First-principles data

According to r²SCAN, a Zn atom (neighbours O at 1.84, 1.85 and 1.93 Å; nearest metal In at 2.95 Å; 3.83 Å from the defect) at interstitial H (charge +1; as a hydroxyl; nearest metals In at 2.6 Å, In at 2.6 Å, Zn at 3.7 Å, Zn at 3.7 Å and Zn at 3.8 Å) in InGaZnO4 in a low-density amorphous state at 4.75 g/cm³ (remark: not checked against measurements; a learned potential made the glass; without the cell's charged background, about 0.2 eV higher per unit of positive charge; with the core hole its sign may differ) has a Zn 1s binding energy shift in the initial-state approximation, relative to the Zn mean in the pristine film of 0.81 eV and a change in the atom's initial-state Zn 1s binding energy on introducing the defect of 0.71 eV.